Relaxed structures from a DFT study of Hf on Si's site near the interface of monoclinic HfO2(001) on amorphous SiO2

They can include metastable forms and reference structures, such as a clean host or a free molecule. Learned potentials proposed many of the starting structures, and made any amorphous part.

A periodic cell (Hf51O178Si38, charge +2), relaxed in r2SCAN:
267
Lattice="11.4649 0 0 0.1224 11.5557 0 0 0 26.6217" pbc="T T T"
O 10.504 1.847 0.127
O 0.566 4.078 0.069
O 7.952 8.818 0.113
O 3.456 11.314 0.113
O 1.206 6.735 0.241
O 2.918 8.636 0.16
O 6.172 4.144 0.309
O 2.81 2.285 0.539
O 9.664 5.296 0.526
O 0.613 9.308 0.578
O 7.466 0.227 0.654
Hf 5.695 11.381 0.663
O 5.477 6.967 0.798
Hf 3.561 6.756 0.972
Hf 10.012 9.007 0.985
Hf 0.8 2.222 1.227
Hf 7.781 4.48 1.238
Hf 9.145 0.773 1.41
Hf 4.741 3.175 1.377
Hf 0.147 5.574 1.585
Hf 2.428 10.094 1.588
Hf 6.835 7.986 1.673
O 1.203 0.301 1.807
O 8.314 2.672 1.82
O 3.611 4.87 1.775
O 5.839 9.706 1.895
O 10.644 7.343 2.023
O 5.485 1.441 2.376
O 10.152 10.679 2.438
O 7.768 6.154 2.47
O 0.924 3.762 2.56
O 3.3 8.333 2.622
O 8.624 8.664 2.729
O 10.825 1.739 2.751
O 6.308 4.017 2.826
O 3.87 10.954 2.818
O 1.681 6.263 2.852
O 10.337 5.101 3.245
O 8.161 0.546 3.309
O 3.561 2.835 3.265
O 1.278 9.728 3.344
O 5.921 7.572 3.525
Hf 7.142 2.273 3.669
Hf 2.627 4.595 3.697
Hf 9.498 6.953 3.701
Hf 0.337 11.539 3.664
Hf 4.843 9.322 3.76
Hf 3.982 1.037 4.037
Hf 10.863 3.334 4.145
Hf 8.679 10.285 4.098
Hf 6.329 5.671 4.156
Hf 1.783 7.907 4.157
O 1.945 0.778 4.43
O 8.856 3.029 4.508
O 4.328 5.391 4.478
O 6.661 10.032 4.461
O 11.231 7.55 4.586
O 5.87 1.285 5.053
O 1.31 3.596 5.122
O 8.223 5.903 5.124
O 10.561 10.512 5.083
O 3.66 8.215 5.202
O 11.145 1.44 5.343
O 6.592 3.753 5.387
O 2.063 6.036 5.439
O 8.937 8.36 5.377
O 4.365 10.678 5.388
O 3.602 1.984 5.963
O 10.497 4.355 5.979
O 1.385 8.881 6.038
O 8.288 11.263 5.954
O 5.964 6.543 6.081
Hf 1.594 1.696 6.28
Hf 8.477 4.036 6.324
Hf 10.845 8.593 6.344
Hf 6.286 10.939 6.289
Hf 3.942 6.328 6.361
Hf 9.91 0.398 6.701
Hf 5.335 2.718 6.706
Hf 0.768 5.022 6.772
Hf 7.703 7.324 6.771
Hf 3.131 9.618 6.776
O 2.089 11.364 7.045
O 8.965 2.219 7.132
O 4.336 4.486 7.136
O 6.681 9.081 7.099
O 11.302 6.81 7.248
O 6.218 1.019 7.673
O 1.658 3.324 7.729
O 10.892 10.252 7.683
O 8.566 5.636 7.776
O 3.997 7.901 7.809
O 0.095 1.274 7.952
O 7.008 3.612 7.994
O 9.35 8.179 8.022
O 4.778 10.495 7.956
O 2.432 5.887 8.059
O 8.844 0.085 8.527
O 4.343 2.425 8.597
O 11.169 4.68 8.669
O 6.664 7.02 8.727
O 2.101 9.289 8.748
Hf 7.906 1.86 8.889
Hf 3.314 4.137 8.944
Hf 5.668 8.781 8.934
Hf 1.081 11.085 8.879
Hf 10.217 6.479 9.044
Hf 4.713 0.566 9.281
Hf 9.379 9.831 9.314
Hf 0.15 2.842 9.361
Hf 7.094 5.175 9.412
Hf 2.466 7.419 9.421
O 2.698 0.332 9.588
O 7.395 9.579 9.673
O 9.627 2.418 9.886
O 5.05 4.902 9.864
O 0.479 7.143 9.955
O 6.597 0.831 10.268
O 2.045 3.066 10.304
O 11.269 10.055 10.252
O 8.948 5.349 10.387
O 0.449 0.936 10.531
O 7.308 3.283 10.539
O 4.351 7.726 10.481
O 5.167 10.201 10.513
O 2.741 5.54 10.655
O 9.556 7.929 10.708
O 8.982 10.957 11.115
O 4.325 1.49 11.152
O 11.274 3.735 11.323
Hf 2.316 1.11 11.503
O 6.672 6.054 11.548
O 2.066 8.446 11.533
Hf 7.087 10.496 11.549
Hf 9.202 3.618 11.587
Hf 4.69 5.866 11.63
Hf 11.308 8.364 11.681
Hf 6.132 2.188 11.802
Hf 10.604 0.047 11.857
Hf 1.606 4.406 11.977
Hf 4.063 9.406 11.997
O 2.852 10.858 12.074
O 7.36 8.736 12.309
Hf 8.297 7.032 12.375
O 4.932 3.816 12.501
O 1.613 7.414 12.491
O 9.64 1.661 12.833
O 10.892 9.909 12.761
O 7.21 0.67 12.877
O 2.525 2.786 12.889
O 9.416 4.979 13.025
O 0.756 0.648 13.134
O 7.615 3.077 13.059
O 5.427 10.525 13.084
O 3.164 5.465 13.209
O 10.399 7.213 13.17
O 4.124 7.711 13.185
O 0.605 5.262 13.435
Si 3.985 3.015 13.588
O 4.788 1.554 13.68
Si 8.241 1.702 13.677
Si 2.784 6.953 13.694
Si 10.592 5.713 13.867
Si 5.048 0.012 14.305
O 8.014 6.911 14.33
O 1.535 9.835 14.307
Si 0.821 11.323 14.491
O 3.838 3.571 15.045
O 10.755 11.124 15.023
O 2.16 7.409 15.098
O 3.895 11.02 15.077
O 8.195 1.629 15.291
O 6.2 0.107 15.397
O 10.459 5.363 15.431
O 8.94 9.134 15.388
Si 1.518 8.838 15.599
O 1.522 0.43 15.737
Si 8.226 7.695 15.719
Si 10.239 9.89 15.964
O 11.447 8.781 16.077
Si 6.882 1.303 16.248
O 5.945 2.622 16.306
Si 2.893 11.126 16.343
O 6.795 7.901 16.401
Si 4.613 3.529 16.467
O 2.425 9.601 16.716
O 4.993 5.062 16.765
O 9.112 6.936 16.867
Si 10.291 5.839 16.982
O 0.241 6.476 17.444
O 9.899 10.549 17.377
O 3.525 2.931 17.485
O 3.428 0.318 17.59
O 4.561 7.618 17.551
O 7.102 0.771 17.742
O 2.701 5.668 17.787
Si 4.263 6.042 17.842
Si 6.039 8.301 17.758
O 6.201 9.896 17.879
O 9.981 4.677 18.1
Si 3.048 1.69 18.396
Si 1.352 6.091 18.56
O 1.464 1.665 18.692
Si 6.893 11.073 18.758
Si 9.889 10.586 18.992
O 6.611 7.674 19.146
O 4.922 5.653 19.261
O 1.723 7.365 19.448
O 8.329 10.728 19.431
O 10.747 0.23 19.474
O 0.709 4.943 19.503
Si 10.68 4.304 19.557
O 10.534 9.23 19.57
O 3.927 1.783 19.726
Si 0.321 1.418 19.834
O 10.856 2.735 19.859
O 5.787 11.361 19.891
Si 6.115 6.419 20.039
O 7.372 5.45 20.287
Hf 0.814 8.81 20.332
O 2.033 10.31 20.436
Si 4.793 0.869 20.736
O 9.822 4.889 20.809
O 1.109 1.074 21.232
O 5.931 1.77 21.428
Si 8.367 5.033 21.494
O 5.47 6.83 21.474
Si 2.216 11.377 21.65
O 3.678 0.221 21.741
O 5.252 4.204 21.985
O 7.802 3.628 22.137
O 0.571 8.429 22.201
Si 6.302 3.024 22.353
Si 5.064 5.707 22.568
O 8.353 6.214 22.635
O 1.689 10.674 23.043
O 3.582 5.833 23.135
Si 0.777 9.368 23.484
O 6.061 5.833 23.836
O 6.08 2.449 23.867
Si 7.456 6.606 23.947
O 10.8 9.818 24.038
O 7.169 8.167 24.231
O 10.128 0.713 24.361
O 11.245 2.994 24.43
O 1.764 4.632 24.379
O 8.29 10.43 24.535
O 3.544 1.428 24.602
Si 3.265 5.156 24.578
O 1.415 8.477 24.672
O 10.784 5.525 24.772
Si 9.815 10.781 24.844
Si 4.844 2.41 24.888
O 4.2 3.88 24.957
Si 0.376 4.354 25.074
Si 11.101 1.624 25.222
O 8.203 6.021 25.268
Si 7.294 9.395 25.29
O 1.138 1.085 25.706
O 3.474 6.201 25.739
O 5.952 10.163 25.721
Si 9.727 6.215 25.772
Si 2.779 1.088 25.99
O 10.177 7.724 26.029
Si 1.416 8.227 26.249
O 5.252 1.804 26.365
O 9.983 10.779 26.469

A periodic cell (Hf51O178Si38), relaxed in r2SCAN:
267
Lattice="11.4649 0 0 0.1224 11.5557 0 0 0 26.6217" pbc="T T T"
O 10.501 1.87 0.127
O 0.553 4.105 0.069
O 2.904 8.664 0.144
O 7.946 8.847 0.117
O 3.456 11.345 0.101
O 1.19 6.758 0.23
O 6.179 4.179 0.313
O 2.796 2.32 0.527
O 9.652 5.323 0.52
O 7.459 0.262 0.642
O 0.6 9.335 0.564
Hf 5.686 11.416 0.698
O 5.464 7.018 0.778
Hf 3.553 6.79 0.984
Hf 10.004 9.034 0.998
Hf 0.793 2.249 1.239
Hf 7.782 4.504 1.258
Hf 9.134 0.8 1.419
Hf 4.745 3.207 1.391
Hf 0.141 5.599 1.597
Hf 2.423 10.124 1.583
Hf 6.831 8.002 1.687
O 1.203 0.334 1.794
O 8.32 2.697 1.823
O 3.625 4.905 1.768
O 5.859 9.738 1.9
O 10.636 7.366 2.014
O 5.484 1.462 2.368
O 10.143 10.703 2.423
O 7.76 6.179 2.473
O 0.921 3.788 2.559
O 3.301 8.365 2.602
O 8.622 8.684 2.732
O 10.822 1.761 2.754
O 6.307 4.034 2.834
O 1.692 6.284 2.831
O 3.878 10.984 2.791
O 3.557 2.865 3.244
O 10.329 5.124 3.236
O 8.15 0.569 3.301
O 1.267 9.756 3.304
O 5.903 7.591 3.513
Hf 0.218 0.016 3.673
Hf 7.148 2.304 3.699
Hf 2.628 4.626 3.712
Hf 9.497 6.981 3.722
Hf 4.846 9.357 3.766
Hf 3.982 1.068 4.043
Hf 1.784 7.941 4.148
Hf 8.676 10.312 4.112
Hf 10.864 3.364 4.166
Hf 6.325 5.697 4.184
O 1.946 0.802 4.418
O 8.86 3.049 4.513
O 4.328 5.4 4.487
O 6.663 10.041 4.466
O 11.234 7.565 4.57
O 5.872 1.321 5.045
O 1.316 3.642 5.113
O 8.227 5.934 5.126
O 10.556 10.557 5.062
O 3.66 8.252 5.181
O 11.154 1.475 5.348
O 6.604 3.786 5.398
O 2.069 6.083 5.428
O 8.953 8.392 5.382
O 4.378 10.73 5.361
O 3.601 2.049 5.921
O 1.369 8.967 5.941
O 8.285 11.3 5.943
O 10.502 4.386 5.972
O 5.962 6.588 6.069
Hf 1.597 1.738 6.298
Hf 6.284 10.96 6.309
Hf 8.483 4.057 6.359
Hf 3.933 6.356 6.393
Hf 10.855 8.618 6.353
Hf 9.91 0.418 6.721
Hf 5.324 2.751 6.73
Hf 0.78 5.063 6.798
Hf 7.705 7.346 6.798
Hf 3.114 9.653 6.759
O 2.138 11.443 7.046
O 8.967 2.235 7.136
O 6.712 9.119 7.106
O 4.369 4.532 7.153
O 11.314 6.851 7.239
O 6.213 1.046 7.667
O 1.656 3.349 7.723
O 10.883 10.273 7.654
O 8.575 5.651 7.777
O 4.007 7.95 7.786
O 4.783 10.517 7.942
O 0.101 1.288 7.956
O 7.016 3.624 8.008
O 9.351 8.19 8.039
O 2.446 5.913 8.055
O 8.829 0.08 8.531
O 2.012 9.297 8.522
O 4.284 2.428 8.558
O 11.155 4.701 8.631
O 6.668 7.03 8.698
Hf 7.907 1.867 8.911
Hf 1.086 11.108 8.885
Hf 3.32 4.202 8.99
Hf 5.665 8.801 8.953
Hf 10.224 6.505 9.074
Hf 4.703 0.591 9.296
Hf 0.161 2.888 9.379
Hf 7.093 5.201 9.449
Hf 9.381 9.827 9.361
Hf 2.491 7.549 9.466
O 2.706 0.248 9.672
O 7.392 9.534 9.724
O 9.635 2.433 9.865
O 5.087 4.882 9.881
O 0.525 7.094 9.918
O 11.261 10.114 10.208
O 6.59 0.83 10.26
O 2.023 3.163 10.314
O 8.957 5.369 10.403
O 4.427 7.723 10.416
O 0.455 0.978 10.548
O 7.328 3.281 10.55
O 5.132 10.22 10.516
O 2.824 5.59 10.654
O 9.681 7.904 10.731
O 4.317 1.6 11.092
O 2.102 8.824 11.119
O 8.97 10.936 11.148
O 11.249 3.854 11.267
Hf 2.308 1.194 11.537
O 6.702 6.098 11.53
Hf 9.209 3.6 11.593
Hf 7.053 10.444 11.604
Hf 4.695 5.908 11.654
Hf 0.106 8.232 11.71
Hf 6.129 2.182 11.809
Hf 10.755 11.514 11.838
Hf 3.849 9.447 11.907
Hf 1.55 4.576 12.047
Hf 8.401 7.01 12.37
O 7.508 8.739 12.365
O 3.016 11.124 12.358
O 5 3.839 12.512
O 1.444 6.856 12.569
O 11.015 9.815 12.712
O 9.64 1.638 12.787
O 7.207 0.643 12.873
O 2.534 2.872 12.854
O 3.975 7.718 13.043
O 0.714 0.669 13.14
O 7.61 3.043 13.072
O 9.332 4.935 13.063
O 5.437 10.475 13.086
O 10.473 7.064 13.186
O 3.268 5.394 13.3
O 4.782 1.571 13.632
Si 8.255 1.667 13.648
Si 3.989 3.072 13.558
Si 2.678 6.884 13.614
O 0.459 4.766 13.667
Si 10.564 5.564 13.925
Si 5.019 0.009 14.244
O 8.05 6.909 14.347
O 1.571 9.834 14.297
Si 0.83 11.314 14.467
O 10.757 11.087 14.979
O 3.842 3.5 15.065
O 2.202 7.41 15.08
O 3.905 11.048 15.107
O 8.22 1.591 15.271
O 6.169 0.132 15.358
O 8.94 9.14 15.43
O 10.319 5.33 15.508
Si 1.553 8.819 15.573
O 1.497 0.412 15.746
Si 8.227 7.695 15.725
Si 10.27 9.874 15.951
O 11.476 8.767 16.061
Si 6.889 1.292 16.203
O 5.992 2.639 16.326
Si 2.883 11.122 16.339
O 6.779 7.902 16.389
Si 4.635 3.51 16.459
O 2.431 9.593 16.716
O 4.984 5.055 16.755
O 9.082 6.979 16.939
Si 10.232 5.848 17.029
O 9.972 10.564 17.368
O 3.566 2.927 17.513
O 0.21 6.456 17.463
O 3.384 0.308 17.617
O 4.549 7.605 17.562
O 7.113 0.749 17.703
Si 6.027 8.291 17.744
O 2.688 5.654 17.803
Si 4.253 6.025 17.831
O 6.182 9.886 17.892
O 9.934 4.702 18.177
Si 3.044 1.693 18.4
Si 1.336 6.084 18.562
O 1.458 1.717 18.706
Si 6.902 11.073 18.73
Si 9.91 10.6 18.973
O 6.607 7.663 19.135
O 4.921 5.635 19.252
O 1.714 7.361 19.449
O 8.343 10.726 19.398
O 10.752 0.248 19.488
O 0.7 4.949 19.532
Si 10.667 4.32 19.603
O 10.545 9.248 19.576
O 3.909 1.773 19.745
Si 0.325 1.438 19.847
O 10.848 2.749 19.91
O 5.819 11.387 19.886
Si 6.107 6.413 20.027
O 7.37 5.454 20.298
Hf 0.827 8.824 20.32
O 2.055 10.318 20.432
Si 4.806 0.873 20.734
O 9.824 4.904 20.868
O 1.128 1.08 21.236
O 5.928 1.79 21.433
Si 8.356 5.058 21.518
O 5.454 6.837 21.458
Si 2.236 11.382 21.648
O 3.703 0.21 21.748
O 5.238 4.221 21.994
O 7.788 3.655 22.163
O 0.571 8.448 22.189
Si 6.289 3.043 22.365
Si 5.049 5.728 22.566
O 8.33 6.256 22.639
O 1.7 10.68 23.038
O 3.566 5.861 23.132
Si 0.771 9.385 23.477
O 6.045 5.867 23.832
O 6.071 2.468 23.875
Si 7.436 6.646 23.956
O 10.793 9.852 24.012
O 7.142 8.204 24.241
O 10.12 0.739 24.36
O 11.239 3.017 24.432
O 1.75 4.662 24.378
O 8.284 10.45 24.529
O 3.535 1.464 24.6
Si 3.25 5.19 24.582
O 1.396 8.491 24.663
O 10.767 5.546 24.767
Si 9.809 10.804 24.841
Si 4.833 2.442 24.898
O 4.195 3.917 24.941
Si 0.363 4.381 25.08
Si 11.095 1.646 25.226
O 8.192 6.055 25.264
Si 7.281 9.432 25.306
O 1.132 1.099 25.686
O 3.461 6.235 25.738
O 5.944 10.206 25.731
Si 9.717 6.245 25.774
Si 2.77 1.118 25.99
O 10.165 7.756 26.018
Si 1.402 8.25 26.246
O 5.242 1.843 26.37
O 9.98 10.799 26.459

A periodic cell (Hf51O178Si38, charge -1, net moment 1 μB), relaxed in r2SCAN:
267
Lattice="11.4649 0 0 0.1224 11.5557 0 0 0 26.6217" pbc="T T T"
O 10.499 1.866 0.125
O 0.547 4.106 0.069
O 2.894 8.666 0.142
O 7.938 8.844 0.112
O 3.454 11.346 0.096
O 1.179 6.758 0.222
O 6.18 4.183 0.303
O 2.789 2.322 0.521
O 9.645 5.325 0.511
O 7.457 0.258 0.641
O 0.592 9.336 0.566
Hf 5.681 11.419 0.708
O 5.449 7.021 0.783
Hf 3.538 6.792 0.995
Hf 9.995 9.036 1.002
Hf 0.788 2.25 1.245
Hf 7.778 4.504 1.257
Hf 9.129 0.801 1.426
Hf 4.747 3.212 1.395
Hf 0.135 5.601 1.602
Hf 2.419 10.127 1.587
Hf 6.822 8.001 1.691
O 1.2 0.337 1.789
O 8.317 2.698 1.814
O 3.618 4.901 1.755
O 5.853 9.739 1.893
O 10.626 7.366 2.005
O 5.481 1.46 2.361
O 10.138 10.703 2.417
O 7.754 6.18 2.467
O 0.916 3.789 2.557
O 3.298 8.368 2.598
O 8.615 8.687 2.728
O 10.817 1.762 2.752
O 6.3 4.033 2.823
O 1.695 6.289 2.816
O 3.876 10.988 2.786
O 3.56 2.87 3.242
O 10.328 5.129 3.234
O 8.151 0.575 3.303
O 1.264 9.762 3.302
O 5.904 7.6 3.514
Hf 0.211 0.021 3.681
Hf 7.144 2.309 3.704
Hf 2.623 4.629 3.715
Hf 9.49 6.986 3.728
Hf 4.843 9.364 3.771
Hf 3.976 1.071 4.051
Hf 8.67 10.314 4.122
Hf 10.86 3.366 4.176
Hf 6.322 5.698 4.188
Hf 1.779 7.945 4.154
O 1.939 0.807 4.411
O 8.855 3.056 4.503
O 4.323 5.413 4.468
O 6.656 10.055 4.457
O 11.229 7.574 4.559
O 5.871 1.327 5.041
O 1.316 3.648 5.107
O 8.225 5.941 5.119
O 10.553 10.567 5.06
O 3.657 8.262 5.176
O 11.15 1.482 5.346
O 6.599 3.791 5.38
O 2.065 6.091 5.414
O 8.949 8.4 5.373
O 4.372 10.739 5.356
O 3.596 2.043 5.918
O 1.363 8.969 5.937
O 10.497 4.379 5.975
O 8.28 11.288 5.952
O 5.955 6.585 6.061
Hf 1.592 1.742 6.306
Hf 6.275 10.967 6.319
Hf 8.472 4.046 6.369
Hf 3.926 6.361 6.393
Hf 10.846 8.626 6.357
Hf 9.896 0.435 6.74
Hf 5.326 2.756 6.737
Hf 0.773 5.074 6.802
Hf 7.697 7.352 6.803
Hf 3.109 9.659 6.766
O 2.13 11.445 7.04
O 8.94 2.226 7.12
O 4.35 4.53 7.125
O 6.701 9.125 7.09
O 11.306 6.86 7.223
O 6.202 1.044 7.665
O 1.65 3.353 7.714
O 10.876 10.274 7.656
O 8.574 5.649 7.768
O 4.001 7.952 7.777
O 4.774 10.515 7.938
O 0.1 1.291 7.953
O 6.997 3.626 7.982
O 2.44 5.92 8.041
O 9.344 8.194 8.03
O 4.278 2.44 8.55
O 2.008 9.301 8.52
O 8.847 0.098 8.557
O 11.178 4.729 8.631
O 6.664 7.052 8.674
Hf 1.076 11.113 8.89
Hf 7.885 1.871 8.962
Hf 3.316 4.211 8.988
Hf 5.658 8.806 8.954
Hf 10.211 6.507 9.082
Hf 4.701 0.602 9.302
Hf 0.167 2.905 9.383
Hf 7.099 5.209 9.439
Hf 9.382 9.827 9.37
Hf 2.484 7.548 9.468
O 2.696 0.245 9.665
O 7.392 9.538 9.71
O 9.636 2.542 9.766
O 5.056 4.941 9.833
O 0.516 7.106 9.911
O 6.575 0.778 10.248
O 11.269 10.112 10.214
O 2.045 3.157 10.31
O 8.95 5.417 10.411
O 4.413 7.729 10.406
O 7.22 3.393 10.511
O 5.129 10.208 10.518
O 0.441 0.983 10.552
O 2.794 5.594 10.651
O 9.682 7.924 10.724
O 4.331 1.581 11.09
O 2.096 8.811 11.123
O 8.981 10.914 11.158
O 11.254 3.814 11.27
Hf 2.324 1.189 11.527
O 6.679 6.108 11.509
Hf 9.147 3.502 11.566
Hf 4.688 5.888 11.639
Hf 7.058 10.425 11.611
Hf 0.103 8.22 11.713
Hf 6.205 2.157 11.803
Hf 3.851 9.432 11.903
Hf 10.761 11.504 11.855
Hf 1.535 4.549 12.046
Hf 8.404 6.966 12.326
O 7.511 8.709 12.343
O 3.014 11.109 12.347
O 5.02 3.842 12.481
O 1.429 6.85 12.584
O 11.029 9.802 12.727
O 9.671 1.607 12.841
O 7.237 0.573 12.921
O 2.553 2.854 12.851
O 9.296 4.9 13.025
O 3.971 7.702 13.04
O 7.589 3.012 13.148
O 5.434 10.446 13.096
O 0.728 0.655 13.154
O 10.456 7.026 13.169
O 3.258 5.378 13.294
Si 4.025 3.058 13.52
O 4.817 1.56 13.62
Si 2.676 6.867 13.608
Si 8.267 1.628 13.668
O 0.442 4.738 13.665
Si 10.526 5.512 13.887
Si 5.036 0.004 14.234
O 8.031 6.881 14.322
O 1.583 9.823 14.307
Si 0.836 11.301 14.475
O 3.888 3.493 15.033
O 10.765 11.068 14.997
O 2.215 7.394 15.084
O 3.901 11.075 15.093
O 8.237 1.547 15.299
O 6.159 0.109 15.383
O 8.963 9.103 15.399
O 10.27 5.271 15.477
Si 1.572 8.803 15.576
Si 8.228 7.668 15.689
O 1.489 0.391 15.77
Si 10.277 9.843 15.946
O 11.499 8.757 16.085
Si 6.898 1.268 16.211
O 6.008 2.619 16.347
Si 2.893 11.111 16.333
Si 4.65 3.49 16.438
O 6.79 7.906 16.378
O 2.464 9.574 16.712
O 4.994 5.033 16.76
O 9.078 6.952 16.914
Si 10.213 5.806 16.988
O 0.204 6.396 17.407
O 9.937 10.511 17.369
O 3.559 2.908 17.477
O 3.386 0.287 17.625
O 4.557 7.583 17.552
O 7.114 0.73 17.718
Si 6.034 8.274 17.732
O 2.687 5.635 17.796
Si 4.252 6.005 17.822
O 6.173 9.867 17.908
O 9.915 4.681 18.162
Si 3.045 1.685 18.38
Si 1.319 6.063 18.524
O 1.458 1.716 18.695
Si 6.895 11.057 18.738
Si 9.896 10.585 18.97
O 6.611 7.638 19.123
O 4.906 5.624 19.255
O 1.676 7.357 19.399
O 8.335 10.712 19.416
O 10.746 0.242 19.452
O 0.683 4.943 19.515
Si 10.653 4.309 19.585
O 10.535 9.247 19.601
O 3.911 1.78 19.727
Si 0.317 1.43 19.823
O 10.841 2.739 19.897
O 5.811 11.378 19.893
Si 6.098 6.398 20.019
O 7.356 5.434 20.293
Hf 0.823 8.811 20.313
O 2.052 10.305 20.422
Si 4.796 0.876 20.723
O 9.813 4.892 20.856
O 1.111 1.067 21.217
O 5.917 1.793 21.429
Si 8.348 5.051 21.512
O 5.449 6.833 21.451
Si 2.224 11.375 21.634
O 3.687 0.217 21.734
O 5.23 4.221 21.996
O 7.782 3.651 22.165
O 0.582 8.432 22.185
Si 6.28 3.042 22.365
Si 5.044 5.73 22.566
O 8.323 6.256 22.623
O 1.692 10.675 23.024
O 3.562 5.867 23.132
Si 0.764 9.38 23.47
O 6.044 5.872 23.827
O 6.064 2.464 23.873
Si 7.436 6.653 23.947
O 10.78 9.851 23.986
O 7.138 8.209 24.232
O 10.12 0.737 24.354
O 11.236 3.016 24.434
O 1.748 4.659 24.377
O 8.28 10.45 24.522
O 3.53 1.468 24.598
Si 3.245 5.196 24.586
O 1.386 8.498 24.664
O 10.767 5.547 24.763
Si 9.806 10.801 24.834
Si 4.827 2.445 24.9
O 4.196 3.922 24.929
Si 0.36 4.38 25.082
Si 11.094 1.642 25.227
O 8.196 6.059 25.247
Si 7.275 9.436 25.306
O 1.13 1.091 25.675
O 3.453 6.24 25.739
O 5.939 10.213 25.726
Si 9.717 6.25 25.769
Si 2.765 1.118 25.99
O 10.161 7.762 26.008
Si 1.393 8.253 26.248
O 5.239 1.849 26.368
O 9.979 10.793 26.448
